formula  symmetry  case  method  result  observed
Ba2ZnO3  C2/c  -  DFT-HSE06  calculated lowest direct bandgap 4.424 eV  -
Na2ThSnS4  P2/m  -  vdW-DF-cx  calculated lowest direct bandgap 1.516 eV  -
CuIrSiS4  Imma  on the lattice of CuIrGeS4  DFT-HSE06  calculated lowest direct bandgap 2.127 eV  -
orthorhombic Al₂B₄N₃P₃  C222  ε_[100] = +3%, uniaxial  DFT-HSE06  calculated lowest direct bandgap 1.459 eV  -
GeSi2  I41/amd  +2% uniaxial strain along [100], other dimensions held  sX-LDA  calculated lowest direct bandgap 0.626 eV  -
Mg2AlGa3O8  R-3m  +3% shear strain between [11-20] and [1-100]  DFT-PBEsol  calculated lowest direct bandgap 3.477 eV  -
monoclinic Se₂S  C2  -  r²SCAN+D4  calculated lowest direct bandgap 1.756 eV  -
cubic BaCaAuAs  F-43m  -  mTASK  calculated lowest direct bandgap 1.750 eV  -
trigonal MgPb₃Sn₂Se₆  P3m1  shear strain of +1.8% between the [11-20] and [1-100] directions  HISS  calculated lowest direct bandgap 0.480 eV; E_strain 0.730 meV/atom; σ_shear 0.492 GPa  -
tetragonal ZrTiPt₂Si₂  P-4m2  -2.4% biaxial strain parallel to (100), zero out-of-plane strain  DFT-HSE06  calculated lowest direct bandgap 1.776 eV  -
monoclinic In₂BiSbS₂  Cm  -  DFT (LDA)  calculated lowest direct bandgap 0.835 eV  -
tetragonal AgZn₂InO₄  I-42m  -3% axial strain along [110] at fixed cross-section  r²SCANh  calculated lowest direct bandgap 0.880 eV; E_strain 6.761 meV/atom; uniaxial stress (+ tensile, − compressive) -5.316 GPa  -
rhombohedral CaAl₂B₂O₇  R32  pressurized to 4 GPa  HSEsol  calculated lowest direct bandgap 6.573 eV  -
orthorhombic GaAl₃AsSb₃  Amm2  -  PBE0  calculated lowest direct bandgap 1.162 eV  -
trigonal MgZn₅S₃Se₃  P3m1  -  GW (G0W0@r²SCAN)  calculated lowest direct bandgap 3.083 eV  -
hexagonal LiMgP  P6₃mc  -  LDA (VWN)  calculated lowest direct bandgap 1.954 eV  -
LiCdBO3  P-1  -  DFT-HSE06  calculated lowest direct bandgap 4.276 eV  -
BeO2  Pa-3  +1% biaxial strain in the (001) plane  B1WC  calculated lowest direct bandgap 6.267 eV  -
Pb2CdO2I2  C2/m  -  GW (G0W0@r²SCAN)  calculated lowest direct bandgap 3.238 eV  -
tetragonal Li₃NbO₄  I4/mmm  -  DFT-PBEsol  calculated lowest direct bandgap 1.174 eV  -
orthorhombic Rb₂PtSe₂  Immm  -  DFT-HSE06  calculated lowest direct bandgap 2.661 eV  -
monoclinic K₂LaYO₄  P2/m  shear strain of +2.25% between the [010] and [001] directions  DFT-PBEsol  calculated lowest direct bandgap 3.513 eV  -
hexagonal Na3Sb  P63/mmc  -  GW (G0W0@PBE)  calculated lowest direct bandgap 1.047 eV  band gap = 1.1 eV (hexagonal, Na3As type, n-type)
Rb2LiBi  Cmcm  -2% biaxial strain in the (001) plane  DFT-r2SCAN  calculated lowest direct bandgap 0.960 eV  -